{"formula": "TlAlSn2F8", "sg": "P-1", "xc": "r2SCAN", "formation energy [eV/atom]": -2.81}
{"formula": "K2NpHfO6", "sg": "Fm-3m", "xc": "r2SCAN", "formation energy [eV/atom]": -3.04}
{"formula": "Sr6In3Al", "sg": "P21/m", "xc": "r2SCAN", "formation energy [eV/atom]": -0.36}
{"formula": "CsNa(NH2)2", "sg": "P3_221", "xc": "r2SCAN", "formation energy [eV/atom]": -0.42}
{"formula": "K2SnAsO", "sg": "P2_1/m", "xc": "r2SCAN+rVV10", "formation energy [eV/atom]": -0.99}
{"formula": "NbMnRuAl", "sg": "F-43m", "xc": "r2SCAN", "formation energy [eV/atom]": -0.43}
{"formula": "K2NpGeSe4", "sg": "P2/m", "xc": "r2SCAN+rVV10", "formation energy [eV/atom]": -1.26}
{"formula": "CaAgGa3", "sg": "Cmcm", "xc": "r2SCAN", "formation energy [eV/atom]": -0.38}